r2SCAN+rVV10 run on pristine MgO(100), C atom (bonded to 3 H and N; one of 6 alike) of intact adsorbed ZrCp(NMe2)3, 0.71 nm⁻² coverage (remark: a bond of the surface opens) finished: distance from C to its nearest bonded H neighbour = 1.09 angstrom, max. C-H bond distance = 1.10 angstrom, C-N bond distance = 1.46 angstrom, perpendicular height above the outermost heavy atom of the adsorbate-free substrate = 2.7 angstrom
binary-encounter-Bethe (BEB) theory on Hartree-Fock orbitals with an ωB97M-V threshold run on gaseous ReBr2, name: rhenium dibromide (remark: not checked against measurements; Hartree-Fock's electronic state may differ from DFT's) finished: total electron ionization cross section at 10 eV = 0.137 Å², total electron ionization cross section at 12 eV = 0.684 Å², total electron ionization cross section at 15 eV = 2.85 Å², total electron ionization cross section at 20 eV = 6.28 Å², total electron ionization cross section at 30 eV = 10.1 Å², total electron ionization cross section at 50 eV = 12.7 Å²
transition-state theory on rev-vdW-DF2//r2SCAN+rVV10 run on pristine TiN(100), reaction Ru(EtCp)(dmpd) → Ru(EtCp)* + dmpd* (Ru(EtCp)(dmpd) = (2,4-dimethylpentadienyl)(ethylcyclopentadienyl)ruthenium) at a full inhibitor layer of ethanol (bound by EtOH → C2H5O* + ½ H2; 6.7 per nm²), A = 1.78 nm², P = 10 Pa (remark: not checked against measurements; a surface atom is drawn up, over an unknown barrier; from a constrained structure, not a true saddle; the final products' energy is unknown; with estimated vibrations) finished: log10(net TOF / s⁻¹) at 150 °C, without competing reactions = -86.5, log10(net TOF / s⁻¹) at 250 °C, without competing reactions = -70.2, log10(net TOF / s⁻¹) at 350 °C, without competing reactions = -59.2
PBEsol + Boltzmann transport run on L12 Al3Lu(111) with a flat, clean surface, primitive in-plane cell (remark: the same calculation in r2SCAN missed its lab check on pure metals) finished: diffusivity of surface scattering, 1 - p (0 if perfectly specular) = 0.641, resistivity increase due to surface scattering times film thickness, per surface, for thick films = 13.58 μΩ cm nm, 1 - p, unrelaxed (0 for a specular surface) = 0.657, surface-scattering contribution to the resistivity–thickness product per surface, thick-film limit, for fully diffuse scattering (p = 0) = 21.19 μΩ cm nm